Calculated properties

Crystal	System	Functional	Remark	Result
bare tetragonal SrTiO3(001), SrO-ended	ordered monolayer of the thiol C4H10S (R-SH → RS* + H*, R = butyl, H* on a surface anion), Γ = 4.95 molecules nm⁻², 3/cell	r2SCAN+rVV10 on rev-vdW-DF2 geometries	not checked against measurements; protons moved, so the layer isn't quite the equation's product	grafting energy per molecule from the vapour onto the ungrafted surface (favourable when negative) -1.53 eV
clean β-Ga₂O₃(010)	ordered monolayer of the thiol C4H10S (R-SH → RS* + H*, R = butyl, H* on a surface anion), Γ = 1.46 molecules nm⁻², 1/cell	BEEF-vdW on rev-vdW-DF2 geometries	not checked against measurements; the uncoated surface has a lower, rebuilt form	grafting energy per molecule from the vapour onto the ungrafted surface (favourable when negative) -2.62 eV
pristine NiAl(110)	ordered monolayer of the carboxylic acid C13H10O2 (R-COOH → RCOO* + ½ H2, R = biphenyl-4-yl), Γ = 3.46 molecules nm⁻², 2/cell	rev-vdW-DF2	not checked against measurements	grafting energy per molecule from the vapour onto the ungrafted surface (favourable when negative) -2.09 eV; areal reaction energy ΔE/A (uncoated surface and gas as reference, ΔE < 0 favorable) -7.2 eV/nm²; Φ_bare 4.89 eV
Si(100)-(2×1):H with one H per dimer Si	ordered monolayer of the alkene C9H10 (Si-H* + R-CH=CH2 → Si-CH2CH2R*, R = benzyl), Γ = 3.38 molecules nm⁻², 2/cell	BEEF-vdW on rev-vdW-DF2 geometries	not checked against measurements	grafting energy per molecule from the vapour onto the ungrafted surface (favourable when negative) -1.60 eV
bare RuAl(110)	ordered monolayer of the alkyne C6H10 (R-C≡CH → RCC* + ½ H2, R = butyl), 5.32 molecules per nm², 2 per cell	rev-vdW-DF2	not checked against measurements; r2SCAN+rVV10's magnetism here may be an artefact	grafting energy per molecule from the vapour onto the ungrafted surface (favourable when negative) -2.36 eV; areal reaction energy ΔE/A (uncoated surface and gas as reference, ΔE < 0 favorable) -12.5 eV/nm²; Φ_bare 4.94 eV
clean Ir(111) single-crystal surface	ordered monolayer of the alcohol C18H38O (R-OH → RO* + ½ H2, R = octadecyl), Γ = 5.24 molecules nm⁻², 1/cell	BEEF-vdW on rev-vdW-DF2 geometries	not checked against measurements; a thicker slab probably binds a little more strongly	grafting energy per molecule from the vapour onto the ungrafted surface (favourable when negative) -1.14 eV
clean Pd(111) single-crystal surface	ordered monolayer of the carboxylic acid C5H10O2 (R-COOH → RCOO* + ½ H2, R = butyl), Γ = 4.36 molecules nm⁻², 2/cell	rev-vdW-DF2	not checked against measurements; r2SCAN+rVV10's magnetism here may be an artefact	grafting energy per molecule from the vapour onto the ungrafted surface (favourable when negative) -0.64 eV; areal reaction energy ΔE/A (uncoated surface and gas as reference, ΔE < 0 favorable) -2.8 eV/nm²; Φ_bare 5.56 eV
pristine GaN(101̄0)	ordered monolayer of the phosphonic acid C12H24F3O3P (R-PO(OH)2 → RPO3H* + H*, R = 12,12,12-trifluorododecyl, H* on a surface anion), Γ = 4.06 molecules nm⁻², 2/cell	BEEF-vdW on rev-vdW-DF2 geometries	not checked against measurements; protons moved, so the layer isn't quite the equation's product	grafting energy per molecule from the vapour onto the ungrafted surface (favourable when negative) -4.71 eV
pristine MgO(100)	ordered monolayer of the thiol C4H10S (R-SH → RS* + H*, R = butyl, H* on a surface anion), Γ = 3.79 molecules nm⁻², 1/cell	rev-vdW-DF2	not checked against measurements; protons moved, so the layer isn't quite the equation's product	grafting energy per molecule from the vapour onto the ungrafted surface (favourable when negative) -0.73 eV; areal reaction energy ΔE/A (uncoated surface and gas as reference, ΔE < 0 favorable) -2.7 eV/nm²
uncovered (110) surface of TiO₂ with the rutile structure	ordered monolayer of the sulfonic acid C12H26O3S (R-SO3H → RSO3* + H*, R = dodecyl, H* on a surface anion), Γ = 5.23 molecules nm⁻², 2/cell	rev-vdW-DF2	not checked against measurements; sensitive to the slab's thickness; not every molecule is bonded to the surface; protons moved, so the layer isn't quite the equation's product	grafting energy per molecule from the vapour onto the ungrafted surface (favourable when negative) -2.39 eV; areal reaction energy ΔE/A (uncoated surface and gas as reference, ΔE < 0 favorable) -12.5 eV/nm²
bare Ag(111)	ordered monolayer of the sulfonic acid C4H10O3S (R-SO3H → RSO3* + ½ H2, R = butyl), 4.63 molecules per nm², 1 per cell	rev-vdW-DF2	not checked against measurements	grafting energy per molecule from the vapour onto the ungrafted surface (favourable when negative) -1.05 eV; areal reaction energy ΔE/A (uncoated surface and gas as reference, ΔE < 0 favorable) -4.9 eV/nm²; Φ_bare 4.77 eV
uncoated hexagonal La₂O₃ (0001)	ordered monolayer of the thiol C4H10S (R-SH → RS* + H*, R = butyl, H* on a surface anion), Γ = 3.74 molecules nm⁻², 2/cell	rev-vdW-DF2	not checked against measurements; includes a rearrangement of the surface	grafting energy per molecule from the vapour onto the ungrafted surface (favourable when negative) -1.63 eV; areal reaction energy ΔE/A (uncoated surface and gas as reference, ΔE < 0 favorable) -6.1 eV/nm²
bare θ-TaN(0001), ending in Ta	ordered monolayer of the amine C4H11N (R-NH2 → RNH2*, R = butyl), Γ = 4.48 molecules nm⁻², 1/cell	r2SCAN+rVV10 on rev-vdW-DF2 geometries	not checked against measurements; the uncoated surface has a lower, rebuilt form	grafting energy per molecule from the vapour onto the ungrafted surface (favourable when negative) -1.43 eV
clean Ta(110) single-crystal surface	ordered monolayer of the alcohol C8H18O (R-OH → RO* + ½ H2, R = octyl), Γ = 4.35 molecules nm⁻², 1/cell	BEEF-vdW on rev-vdW-DF2 geometries	not checked against measurements	grafting energy per molecule from the vapour onto the ungrafted surface (favourable when negative) -2.45 eV; Φ_bare 5.01 eV
bare (11̄02) surface of α-Al₂O₃	ordered monolayer of the sulfonic acid C12H26O3S (R-SO3H → RSO3* + H*, R = dodecyl, H* on a surface anion), Γ = 4.11 molecules nm⁻², 1/cell	BEEF-vdW on rev-vdW-DF2 geometries	not checked against measurements	grafting energy per molecule from the vapour onto the ungrafted surface (favourable when negative) -3.69 eV
clean Pt(111) single-crystal surface	ordered monolayer of the carboxylic acid C9H18O2 (R-COOH → RCOO* + ½ H2, R = octyl), Γ = 3.75 molecules nm⁻², 1/cell	optB88-vdW on rev-vdW-DF2 geometries	not checked against measurements	grafting energy per molecule from the vapour onto the ungrafted surface (favourable when negative) -1.11 eV
clean Cu(100) single-crystal surface	ordered monolayer of the phosphonic acid C6H2F5O3P (R-PO(OH)2 → RPO3H* + ½ H2, R = pentafluorophenyl), Γ = 3.94 molecules nm⁻², 2/cell	optB88-vdW on rev-vdW-DF2 geometries	not checked against measurements	grafting energy per molecule from the vapour onto the ungrafted surface (favourable when negative) -2.42 eV
bare CoSi2(111), ending in a Si-Co-Si trilayer	ordered monolayer of the carboxylic acid C11H5F17O2 (R-COOH → RCOO* + ½ H2, R = 1H,1H,2H,2H-perfluorodecyl), 2.73 molecules per nm², 1 per cell	rev-vdW-DF2	not checked against measurements	grafting energy per molecule from the vapour onto the ungrafted surface (favourable when negative) -1.55 eV; areal reaction energy ΔE/A (uncoated surface and gas as reference, ΔE < 0 favorable) -4.2 eV/nm²; Φ_bare 5.31 eV
uncovered (110) surface of SnO₂ with the rutile structure	ordered monolayer of the thiol C6H6S (R-SH → RS* + H*, R = phenyl, H* on a surface anion), Γ = 2.33 molecules nm⁻², 1/cell	r2SCAN+rVV10 on rev-vdW-DF2 geometries	not checked against measurements; sensitive to the slab's thickness	grafting energy per molecule from the vapour onto the ungrafted surface (favourable when negative) -2.55 eV
clean W(110) single-crystal surface	ordered monolayer of the carboxylic acid C8H8O2 (R-COOH → RCOO* + ½ H2, R = benzyl), Γ = 4.04 molecules nm⁻², 2/cell	optB88-vdW on rev-vdW-DF2 geometries	not checked against measurements	grafting energy per molecule from the vapour onto the ungrafted surface (favourable when negative) -2.81 eV
clean Ti(0001) single-crystal surface	ordered monolayer of the carboxylic acid C5H10O2 (R-COOH → RCOO* + ½ H2, R = butyl), Γ = 4.49 molecules nm⁻², 1/cell	r2SCAN+rVV10 on rev-vdW-DF2 geometries	not checked against measurements; r2SCAN+rVV10's magnetism here may be an artefact; a carboxylate has bent over, and binds through its carbon too; without spin, though the layer may be magnetic	grafting energy per molecule from the vapour onto the ungrafted surface (favourable when negative) -5.63 eV
pristine TiN(100)	ordered monolayer of the thiol C6H5F9S (R-SH → RS* + ½ H2, R = 1H,1H,2H,2H-perfluorohexyl), Γ = 3.2 molecules nm⁻², 2/cell	BEEF-vdW on rev-vdW-DF2 geometries	not checked against measurements	grafting energy per molecule from the vapour onto the ungrafted surface (favourable when negative) -1.40 eV; Φ_bare 3.15 eV
bare tetragonal W2N(001), of the β-Mo2N type	ordered monolayer of the carboxylic acid C9H18O2 (R-COOH → RCOO* + ½ H2, R = octyl), 5.46 molecules per nm², 1 per cell	BEEF-vdW on rev-vdW-DF2 geometries	not checked against measurements; the uncoated surface has a lower, rebuilt form	grafting energy per molecule from the vapour onto the ungrafted surface (favourable when negative) -2.92 eV
clean Nb(110) single-crystal surface	ordered monolayer of the carboxylic acid C7H6O2 (R-COOH → RCOO* + ½ H2, R = phenyl), Γ = 5.21 molecules nm⁻², 2/cell	r2SCAN+rVV10 on rev-vdW-DF2 geometries	not checked against measurements; a carboxylate has bent over, and binds through its carbon too	grafting energy per molecule from the vapour onto the ungrafted surface (favourable when negative) -3.36 eV